First-principles data

We ran r2SCAN on r2SCAN+rVV10 geometries on a free-standing (110) slab of polar orthorhombic (Pca21) ZrO$_{2}$ with 8 cation layers (polar axis along c, 1 HCl adsorbed on each surface per 37 Å² cell) (remark: not checked against measurements) and found that its surface energy γ (mean of both faces, relative to the crystal and free HCl at 0 K) is 0.5 J m-2, its E$_{form}$ from bulk monoclinic P21/c and free molecular HCl at 0 K is 205.4 meV per cation, its energy of the parent bulk crystal relative to the bulk monoclinic (P21/c) phase is 50.0 meV per cation and its energy of adsorption on the initially bare film, per HCl (negative when energetically favoured) is -2.593 eV. We ran HSE06 on r2SCAN+rVV10 geometries on a free-standing (011) film of 8 cation layers cut from monoclinic (P21/c) HfO2 (with 1 × (O replaced by NH) on each face per 37 Å² cell) (remark: not checked against measurements) and found that its surface energy γ (mean of both faces, relative to the crystal and free NH3 and H2O at 0 K) is 2.0 J m-2, its ΔE vs. bulk m-phase (P21/c) and free NH$_{3}$ and H$_{2}$O at 0 K is 585.4 meV per cation and its surface functionalization energy per O replaced by NH (from the bare film, reactant NH$_{3}$, byproduct H$_{2}$O, negative if downhill) is 0.938 eV. When a free-standing (112) film of 6 cation layers cut from anatase (I41/amd) TiO2 (at -2% biaxial strain, bare) is calculated with PBEsol on r2SCAN+rVV10 geometries (remark: not checked against measurements), the surface energy γ (mean of both faces, relative to the equally strained crystal) is 0.9 J m-2 and the magnitude of the vacuum-level step across the film is 0.00 eV. We ran r2SCAN+rVV10 on a free-standing (211) film of 4 cation layers cut from antipolar orthorhombic (Pbca) Hf0.5Zr0.5O2 (indexed on a 10.0 × 5.2 × 5.1 Å cell, Hf and Zr in alternate planes, bare) (remark: not checked against measurements) and found that its surface energy γ (mean of both faces) is 1.6 J m-2, its energy with respect to the bulk monoclinic (P21/c) phase is 569.7 meV per cation, its energy of the parent bulk crystal relative to the bulk monoclinic (P21/c) phase is 21.6 meV per cation and its magnitude of the vacuum-level step across the film is 0.03 eV.